| formula | symmetry | system | functional | share of the lattice thermal conductivity that is tunnelling between modes at 300 K by the Boltzmann equation in a learned potential [%] | share of the heat-carrying phonons' scattering that is by four-phonon collisions at 300 K by the Boltzmann equation in a learned potential [%] | free path beyond which half of the heat is carried at 300 K by the Boltzmann equation in a learned potential [nm] | lattice thermal conductivity along a at 300 K by the Boltzmann equation in a learned potential [W/(m K)] | lattice thermal conductivity along b at 300 K by the Boltzmann equation in a learned potential [W/(m K)] | lattice thermal conductivity along c at 300 K by the Boltzmann equation in a learned potential [W/(m K)] |
|---|---|---|---|---|---|---|---|---|---|
| Cd2TaN3 | Cmc21 | temperature: 300 | Boltzmann equation in PET-MAD, on a structure that the potential relaxed and DFT didn't | 1.21 | 7.2 | 120.4 | 13.23 | 14.10 | 15.44 |
| TiBiLuO5 | Pnma | temperature: 300 | Boltzmann equation in PET-MAD, on a structure that the potential relaxed and DFT didn't | 33.48 | 15.7 | 9.3 | 1.33 | 2.85 | 1.31 |
| RbMo2F7 | I4/mmm | temperature: 300 | Boltzmann equation in PET-MAD, on a structure that the potential relaxed and DFT didn't | 7.81 | 13.0 | 11.4 | 3.86 | 3.86 | 1.05 |
| NbTaCu6Te4Se4 | F-43m | temperature: 300 | Boltzmann equation in PET-MAD, on a structure that the potential relaxed and DFT didn't | 2.63 | 10.7 | 110.9 | 4.18 | 4.18 | 4.18 |
| PtNiMgBaO6 | P-31m | temperature: 300 | Boltzmann equation in PET-MAD, on a structure that the potential relaxed and DFT didn't | 2.30 | 3.0 | 22.4 | 14.13 | 14.13 | 3.34 |
| Mg2SeS | P3m1 | temperature: 300 | Boltzmann equation in PET-MAD, on a structure that the potential relaxed and DFT didn't | 0.28 | 11.8 | 69.9 | 21.03 | 21.03 | 14.89 |
| HgZn2Be7Te10 | P-4m2 | temperature: 300 | Boltzmann equation in PET-MAD, on a structure that the potential relaxed and DFT didn't | 1.92 | 9.6 | 43.5 | 9.45 | 9.45 | 3.01 |
| BiRh2SbSe2 | P21 | temperature: 300 | Boltzmann equation in PET-MAD, on a structure that the potential relaxed and DFT didn't | 0.77 | 2.9 | 98.0 | 9.10 | 9.90 | 9.50 |